| Crystal | Case | Theory | Remark | O 1s XPS binding energy shift (initial-state approximation) referenced to the mean of all O sites in the defect-free film [eV] | Initial-state O 1s core-level binding energy shift relative to the same atom in the defect-free structure [eV] |
|---|---|---|---|---|---|
| amorphous Ga-Zn mixed oxide with a molar Ga-to-Zn ratio of 2:1 | O atom (bonded to 2 Ga and 1 Zn; 2.92 Å from the defect) at an O vacancy (charge 0; the missing O was bonded to 3 Ga; nearest metals Ga at 1.6 Å, Ga at 1.7 Å, Zn at 3.4 Å, Zn at 3.4 Å and Ga at 3.5 Å) | r2SCAN | not checked against measurements; a learned potential made the glass; includes a lasting rearrangement of the glass; with the core hole its sign may differ | -0.24 | -0.01 |
| amorphous Ga-Zn mixed oxide with a molar Ga-to-Zn ratio of 1:5 | O atom (of a hydroxyl; neighbours Zn at 2.05 Å (which has 4 O), Zn at 2.13 Å (4 O), Zn at 2.47 Å (5 O); H at 0.965 Å; 0.97 Å from the defect) at interstitial H (charge -1; as a hydroxyl; nearest metals Zn at 2.4 Å, Zn at 2.6 Å, Zn at 2.7 Å, Zn at 2.7 Å and Zn at 2.7 Å) | r2SCAN | not checked against measurements; a learned potential made the glass; metals trap two of the electrons, and in HSE06 such forms are almost never as stable as charge +1; includes a lasting rearrangement of the glass; without the cell's charged background, about 0.2 eV higher per unit of positive charge; with the core hole its sign may differ | 0.14 | 0.41 |
| amorphous InGaZnO_x (In/Ga/Zn molar ratio 5/1/6) | O atom (bonded to 2 In, 1 Ga and 1 Zn; 3.46 Å from the defect) at an O vacancy (charge +2; the missing O was bonded to 2 In and 1 Ga; nearest metals Ga at 1.8 Å, In at 2.4 Å, In at 2.6 Å, Zn at 3.2 Å and In at 3.5 Å) | r2SCAN | not checked against measurements; a learned potential made the glass; without the cell's charged background, about 0.2 eV higher per unit of positive charge; with the core hole its sign may differ | 0.24 | 0.14 |
| amorphous InGaZnO_x (In/Ga/Zn molar ratio 3/2/1) | O atom (bonded to 3 In and 1 Ga; 3.24 Å from the defect) at an O vacancy (charge +2; the missing O was bonded to 3 In; nearest metals In at 2.0 Å, In at 2.3 Å, In at 2.4 Å, Ga at 3.1 Å and Ga at 3.4 Å) | r2SCAN | not checked against measurements; a learned potential made the glass; without the cell's charged background, about 0.2 eV higher per unit of positive charge; with the core hole its sign may differ | 0.24 | -0.13 |
| amorphous InGaZnO_x (In/Ga/Zn molar ratio 3/1/1) | O atom (bonded to 2 In and 1 Zn; 2.44 Å from the defect) at an O vacancy with one H 2.7 Å away (charge -1; as H on metal; the missing O was bonded to 2 In and 1 Ga; the metals nearest to the vacant site are In at 1.5 Å, Ga at 1.7 Å, In at 2.9 Å, Zn at 3.2 Å and In at 3.3 Å) | r2SCAN | not checked against measurements; a learned potential made the glass; metals trap two of the electrons, and in HSE06 such forms are almost never as stable as charge +1; includes a lasting rearrangement of the glass; without the cell's charged background, about 0.2 eV higher per unit of positive charge; with the core hole its sign may differ | -0.55 | -0.21 |
| amorphous Ga-Zn mixed oxide with a molar Ga-to-Zn ratio of 1:1 | O atom (bonded to 1 Ga and 3 Zn; 3.50 Å from the defect) at an O vacancy holding one H (charge +1; as H on metal; the missing O was bonded to 1 Ga and 2 Zn; nearest metals Zn at 2.0 Å, Ga at 2.1 Å, Zn at 2.3 Å, Ga at 2.9 Å and Ga at 3.2 Å) | r2SCAN | not checked against measurements; a learned potential made the glass; without the cell's charged background, about 0.2 eV higher per unit of positive charge; with the core hole its sign may differ | -0.10 | 0.23 |
| amorphous In-Ga oxide (In:Ga = 1:1) | O atom (bonded to 1 In and 2 Ga; to 2 In and 1 Ga without the defect; 3.58 Å from the defect) at an O vacancy with one H 3.3 Å away (charge -1; as H on metal; the missing O was bonded to 1 In and 2 Ga; the metals nearest to the vacant site are In at 1.5 Å, Ga at 1.7 Å, Ga at 2.7 Å, Ga at 3.5 Å and In at 3.7 Å) | r2SCAN | not checked against measurements; a learned potential made the glass; metals trap two of the electrons, and in HSE06 such forms are almost never as stable as charge +1; without the cell's charged background, about 0.2 eV higher per unit of positive charge; with the core hole its sign may differ | -0.12 | 0.44 |
| amorphous InGaZnO_x (In/Ga/Zn molar ratio 1/1/2) | O atom (bonded to 2 In and 2 Zn; 3.16 Å from the defect) at interstitial H (charge -1; as H on metal; nearest metals Zn at 1.6 Å, In at 1.9 Å, Ga at 2.5 Å, Ga at 3.0 Å and Ga at 3.4 Å) | r2SCAN | not checked against measurements; a learned potential made the glass; usually not the lowest form at this charge; includes a lasting rearrangement of the glass; without the cell's charged background, about 0.2 eV higher per unit of positive charge; with the core hole its sign may differ | 0.01 | 0.10 |
| amorphous Ga2O3 | O atom (bonded to 3 Ga; to 2 Ga without the defect; 3.14 Å from the defect) at an O vacancy (charge 0; the missing O was bonded to 3 Ga; nearest metals Ga at 1.4 Å, Ga at 1.7 Å, Ga at 2.3 Å, Ga at 3.0 Å and Ga at 3.6 Å) | r2SCAN | not checked against measurements; a learned potential made the glass; with the core hole its sign may differ | -0.58 | 0.17 |
| amorphous InGaZnO_x (In/Ga/Zn molar ratio 4/1/1) | O atom (bonded to 3 In; 3.25 Å from the defect) at an O vacancy with one H 4.2 Å away (charge -1; as H on metal; the missing O was bonded to 1 In and 2 Ga; the metals nearest to the vacant site are Zn at 1.7 Å, In at 1.8 Å, In at 2.3 Å, In at 2.4 Å and Ga at 3.5 Å) | r2SCAN | not checked against measurements; a learned potential made the glass; metals trap two of the electrons, and in HSE06 such forms are almost never as stable as charge +1; without the cell's charged background, about 0.2 eV higher per unit of positive charge; with the core hole its sign may differ | 0.01 | -0.14 |
| amorphous InGaZnO_x (In/Ga/Zn molar ratio 4/2/3) | O atom (bonded to 2 In and 1 Ga; 3.09 Å from the defect) at an O vacancy holding one H (charge -1; as H on metal; the missing O was bonded to 2 In and 1 Ga; nearest metals In at 1.8 Å, In at 1.8 Å, Ga at 2.1 Å, In at 3.1 Å and Ga at 3.2 Å) | r2SCAN | not checked against measurements; a learned potential made the glass; it may ionize in a larger cell; metals trap two of the electrons, and in HSE06 such forms are almost never as stable as charge +1; without the cell's charged background, about 0.2 eV higher per unit of positive charge; with the core hole its sign may differ | 0.24 | 0.18 |
| amorphous In-Ga mixed oxide with a molar In-to-Ga ratio of 2:1 | O atom (bonded to 2 In and 1 Ga; 3.18 Å from the defect) at interstitial H (charge -1; as H on metal; nearest metals In at 1.8 Å, In at 2.3 Å, Ga at 2.5 Å, In at 3.2 Å and Ga at 3.5 Å) | r2SCAN | not checked against measurements; a learned potential made the glass; usually not the lowest form at this charge; without the cell's charged background, about 0.2 eV higher per unit of positive charge; with the core hole its sign may differ | -0.21 | -0.10 |
| amorphous InGaZnO_x (In/Ga/Zn molar ratio 1/3/6) | O atom (bonded to 1 Ga and 3 Zn; 3.09 Å from the defect) at an O vacancy (charge 0; the missing O was bonded to 1 Ga and 3 Zn; nearest metals Zn at 1.5 Å, Ga at 2.2 Å, Zn at 2.4 Å, Zn at 2.6 Å and Ga at 3.1 Å) | r2SCAN | not checked against measurements; a learned potential made the glass; it may ionize in a larger cell; with the core hole its sign may differ | 0.31 | -0.04 |
| amorphous Ga-Zn mixed oxide with a molar Ga-to-Zn ratio of 1:2 | O atom (neighbours Ga at 1.93 Å (which has 4 O), Zn at 1.95 Å (4 O), Zn at 2.00 Å (4 O), Zn at 2.11 Å (5 O); 1.43 Å from the defect) at an O vacancy (charge +2; the missing O was bonded to 1 Ga and 3 Zn; nearest metals Ga at 1.8 Å, Zn at 2.2 Å, Zn at 2.3 Å, Zn at 2.3 Å and Zn at 3.1 Å) | r2SCAN | not checked against measurements; a learned potential made the glass; without the cell's charged background, about 0.2 eV higher per unit of positive charge; with the core hole its sign may differ | 0.79 | 1.26 |
| amorphous InGaZnO_x (In/Ga/Zn molar ratio 2/3/1) | O atom (bonded to 2 In and 1 Ga; 3.47 Å from the defect) at an O vacancy holding one H (charge +1; as H on metal; the missing O was bonded to 2 In and 2 Ga; nearest metals Ga at 1.9 Å, Ga at 2.2 Å, In at 2.4 Å, In at 2.4 Å and Zn at 3.5 Å) | r2SCAN | not checked against measurements; a learned potential made the glass; without the cell's charged background, about 0.2 eV higher per unit of positive charge; with the core hole its sign may differ | 0.22 | 0.19 |
| amorphous In-Ga oxide (In:Ga = 1:2) | O atom (bonded to 1 In and 2 Ga; 2.57 Å from the defect) at an O vacancy holding one H (charge -1; as H on metal; the missing O was bonded to 3 Ga; nearest metals Ga at 1.9 Å, Ga at 2.2 Å, Ga at 2.5 Å, Ga at 2.5 Å and Ga at 2.9 Å) | r2SCAN | not checked against measurements; a learned potential made the glass; metals trap two of the electrons, and in HSE06 such forms are almost never as stable as charge +1; includes a lasting rearrangement of the glass; without the cell's charged background, about 0.2 eV higher per unit of positive charge; with the core hole its sign may differ | -0.02 | 0.38 |
| amorphous InGaZnO_x (In/Ga/Zn molar ratio 1/4/1) | O atom (bonded to 2 Ga and 1 Zn; 3.60 Å from the defect) at interstitial H (charge -1; as a hydroxyl; nearest metals Ga at 2.4 Å, In at 2.7 Å, Ga at 3.0 Å, Ga at 3.3 Å and Ga at 3.4 Å) | r2SCAN | not checked against measurements; a learned potential made the glass; metals trap two of the electrons, and in HSE06 such forms are almost never as stable as charge +1; includes a lasting rearrangement of the glass; without the cell's charged background, about 0.2 eV higher per unit of positive charge; with the core hole its sign may differ | 0.02 | 0.33 |
| amorphous In-Ga mixed oxide with a molar In-to-Ga ratio of 1:5 | O atom (bonded to 1 In and 2 Ga; 2.64 Å from the defect) at an O vacancy (charge 0; the missing O was bonded to 1 In and 2 Ga; nearest metals In at 1.8 Å, Ga at 1.8 Å, Ga at 3.0 Å, Ga at 3.1 Å and Ga at 3.5 Å) | r2SCAN | not checked against measurements; a learned potential made the glass; with the core hole its sign may differ | 0.26 | 0.27 |
| amorphous Ga-Zn mixed oxide with a molar Ga-to-Zn ratio of 5:1 | O atom (bonded to 2 Ga; to 3 Ga without the defect; 3.03 Å from the defect) at interstitial H (charge +1; as a hydroxyl; nearest metals Ga at 2.4 Å, Ga at 2.5 Å, Ga at 2.9 Å, Ga at 3.0 Å and Ga at 3.0 Å) | r2SCAN | not checked against measurements; a learned potential made the glass; without the cell's charged background, about 0.2 eV higher per unit of positive charge; with the core hole its sign may differ | -0.83 | -0.78 |
| amorphous InGaZnO_x (In/Ga/Zn molar ratio 2/1/3) | O atom (bonded to 3 In and 1 Zn; 2.87 Å from the defect) at an O vacancy (charge 0; the missing O was bonded to 3 In and 1 Zn; nearest metals In at 1.7 Å, Zn at 1.9 Å, In at 2.5 Å, In at 2.6 Å and In at 3.2 Å) | r2SCAN | not checked against measurements; a learned potential made the glass; includes a lasting rearrangement of the glass; with the core hole its sign may differ | 0.45 | 0.25 |
| amorphous InGaZnO4 of low density (5.53 g/cm³) | O atom (bonded to 1 In, 1 Ga and 1 Zn; 2.79 Å from the defect) at an O vacancy with one H 2.5 Å away (charge -1; as H on metal; the missing O was bonded to 4 In; the metals nearest to the vacant site are In at 1.9 Å, In at 2.0 Å, In at 2.5 Å, In at 2.7 Å and Ga at 3.6 Å) | r2SCAN | not checked against measurements; a learned potential made the glass; metals trap two of the electrons, and in HSE06 such forms are almost never as stable as charge +1; includes a lasting rearrangement of the glass; without the cell's charged background, about 0.2 eV higher per unit of positive charge; with the core hole its sign may differ | 0.32 | 0.28 |
| amorphous In-Ga oxide (In:Ga = 3:1) | O atom (bonded to 2 In and 1 Ga; 2.73 Å from the defect) at interstitial H (charge -1; as H on metal; nearest metals Ga at 1.7 Å, In at 2.3 Å, Ga at 2.9 Å, Ga at 3.2 Å and In at 3.3 Å) | r2SCAN | not checked against measurements; a learned potential made the glass; usually not the lowest form at this charge; without the cell's charged background, about 0.2 eV higher per unit of positive charge; with the core hole its sign may differ | -0.61 | -0.40 |
| amorphous In-Zn mixed oxide with a molar In-to-Zn ratio of 5:1 | O atom (bonded to 3 In; to 4 In without the defect; 2.98 Å from the defect) at an O vacancy holding two H (charge +2; as one H on metal and a hydroxyl; the missing O was bonded to 2 In and 1 Zn; nearest metals Zn at 1.8 Å, In at 2.2 Å, In at 2.5 Å, In at 3.4 Å and In at 3.4 Å) | r2SCAN | not checked against measurements; a learned potential made the glass; without the cell's charged background, about 0.2 eV higher per unit of positive charge; with the core hole its sign may differ | 0.38 | 0.22 |
| amorphous In-Zn mixed oxide with a molar In-to-Zn ratio of 2:1 | O atom (neighbours Zn at 1.88 Å (which has 4 O), In at 2.09 Å (5 O), In at 2.13 Å (6 O); 3.49 Å from the defect) at an O vacancy (charge +2; the missing O was bonded to 3 In; nearest metals In at 2.1 Å, In at 2.5 Å, In at 2.8 Å, Zn at 3.0 Å and Zn at 3.3 Å) | r2SCAN | not checked against measurements; a learned potential made the glass; includes a lasting rearrangement of the glass; without the cell's charged background, about 0.2 eV higher per unit of positive charge; with the core hole its sign may differ | -0.26 | -0.49 |
| amorphous In-Zn mixed oxide with a molar In-to-Zn ratio of 1:5 | O atom (bonded to 1 In and 3 Zn; 3.51 Å from the defect) at an O vacancy (charge +2; the missing O was bonded to 4 Zn; nearest metals Zn at 1.9 Å, Zn at 1.9 Å, Zn at 2.1 Å, Zn at 2.3 Å and Zn at 3.4 Å) | r2SCAN | not checked against measurements; a learned potential made the glass; includes a lasting rearrangement of the glass; without the cell's charged background, about 0.2 eV higher per unit of positive charge; with the core hole its sign may differ | 0.69 | 0.17 |
| amorphous In-Ga-Zn oxide (In:Ga:Zn = 1:2:1) | O atom (bonded to 2 In and 2 Ga; 3.36 Å from the defect) at an O vacancy with one H 3.9 Å away (charge -1; as H on metal; the missing O was bonded to 1 In and 2 Ga; the metals nearest to the vacant site are In at 1.4 Å, Ga at 1.7 Å, Zn at 2.2 Å, Ga at 2.8 Å and Zn at 3.6 Å) | r2SCAN | not checked against measurements; a learned potential made the glass; metals trap two of the electrons, and in HSE06 such forms are almost never as stable as charge +1; without the cell's charged background, about 0.2 eV higher per unit of positive charge; with the core hole its sign may differ | 0.16 | 0.00 |
| amorphous In-Zn mixed oxide with a molar In-to-Zn ratio of 1:3 | O atom (bonded to 1 In and 3 Zn; 2.90 Å from the defect) at an O vacancy (charge +2; the missing O was bonded to 1 In and 3 Zn; nearest metals Zn at 2.4 Å, In at 2.4 Å, Zn at 2.5 Å, Zn at 2.7 Å and Zn at 2.9 Å) | r2SCAN | not checked against measurements; a learned potential made the glass; without the cell's charged background, about 0.2 eV higher per unit of positive charge; with the core hole its sign may differ | 0.31 | 0.56 |
| amorphous In-Ga-Zn oxide (In:Ga:Zn = 3:1:2) | O atom (bonded to 1 In, 1 Ga and 2 Zn; 2.88 Å from the defect) at an O vacancy holding two H (charge 0; as two H on metals; the missing O was bonded to 1 In and 2 Zn; nearest metals Zn at 2.0 Å, In at 2.0 Å, Zn at 2.3 Å, In at 3.2 Å and Ga at 3.5 Å) | r2SCAN | not checked against measurements; a learned potential made the glass; with the core hole its sign may differ | 0.41 | -0.02 |
| amorphous In-Zn mixed oxide with a molar In-to-Zn ratio of 1:2 | O atom (bonded to 3 In and 1 Zn; to 3 In without the defect; 2.84 Å from the defect) at an O vacancy with one H 4.2 Å away (charge -1; as H on metal; the missing O was bonded to 2 In and 2 Zn; the metals nearest to the vacant site are In at 1.6 Å, Zn at 2.0 Å, Zn at 2.5 Å, In at 3.1 Å and Zn at 3.3 Å) | r2SCAN | not checked against measurements; a learned potential made the glass; it may ionize in a larger cell; metals trap two of the electrons, and in HSE06 such forms are almost never as stable as charge +1; without the cell's charged background, about 0.2 eV higher per unit of positive charge; with the core hole its sign may differ | -0.25 | -0.10 |
| amorphous InGaZnO_x (In/Ga/Zn molar ratio 10/1/1) | O atom (bonded to 2 In and 1 Zn; 3.19 Å from the defect) at an O vacancy (charge +2; the missing O was bonded to 2 In and 1 Zn; nearest metals Zn at 2.2 Å, In at 2.3 Å, In at 2.9 Å, Ga at 3.0 Å and In at 3.6 Å) | r2SCAN | not checked against measurements; a learned potential made the glass; without the cell's charged background, about 0.2 eV higher per unit of positive charge; with the core hole its sign may differ | -0.17 | -0.01 |
| amorphous In2O3 | O atom (bonded to 4 In; 2.97 Å from the defect) at interstitial H (charge -1; as a hydroxyl; nearest metals In at 2.3 Å, In at 2.7 Å, In at 2.7 Å, In at 2.8 Å and In at 3.1 Å) | r2SCAN | not checked against measurements; a learned potential made the glass; it may ionize in a larger cell; metals trap two of the electrons, and in HSE06 such forms are almost never as stable as charge +1; includes a lasting rearrangement of the glass; without the cell's charged background, about 0.2 eV higher per unit of positive charge; with the core hole its sign may differ | 0.33 | -0.11 |
| amorphous In-Zn mixed oxide with a molar In-to-Zn ratio of 1:1 | O atom (bonded to 3 In; 1.62 Å from the defect) at interstitial H (charge -1; as a hydroxyl; nearest metals In at 2.5 Å, In at 2.7 Å, In at 2.8 Å, In at 2.8 Å and In at 3.1 Å) | r2SCAN | not checked against measurements; a learned potential made the glass; it may ionize in a larger cell; metals trap two of the electrons, and in HSE06 such forms are almost never as stable as charge +1; without the cell's charged background, about 0.2 eV higher per unit of positive charge; with the core hole its sign may differ | -0.16 | 0.08 |